Simulation summary

PBEsol predicts that BaAgAl4Si2 in R-3m has a surface energy for the energetically favored orientation and termination of 0.86 J m⁻² and a work function Φ for the most stable facet and termination of 1.62 eV.
r²SCAN predicts that W7Tc2Si in P4/mmm (element: Si) has a surface energy for the energetically favored orientation and termination of 2.17 J m⁻², a work function Φ for the most stable facet and termination of 4.88 eV and a plan-view Si share of the lowest-surface-energy plane of 40 %.
r²SCAN predicts that Sc5O2N3 in Immm, #71 has a surface energy for the energetically favored orientation and termination of 1.38 J m⁻².
r²SCAN predicts that Zn2Pt2ScBa3O3 in P4/nmm, #129 has a surface energy for the energetically favored orientation and termination of 0.18 J m⁻² and a work function Φ for the most stable facet and termination of 2.23 eV.
r²SCAN gives Hf4KCsSb4ON in P4/mmm, #123 a surface energy for the energetically favored orientation and termination of 0.17 J m⁻².
r²SCAN gives Al2La5BaN2 in P4/mmm, #123 a surface energy for the energetically favored orientation and termination of 0.32 J m⁻² and a work function Φ for the most stable facet and termination of 2.10 eV.
r2SCAN+rVV10 gives ZrY6CaON7 in P4/mmm, #123 a surface energy for the energetically favored orientation and termination of 0.91 J m⁻².
r²SCAN gives Sc12K2Ge3S12 in C2/m, #12 a surface energy for the energetically favored orientation and termination of 0.35 J m⁻².
r²SCAN gives Hf2Si in I4/mcm, #140 a surface energy for the energetically favored orientation and termination of 2.20 J m⁻², a work function Φ for the most stable facet and termination of 4.56 eV and a plan-view Si share of the lowest-surface-energy plane of 52 %.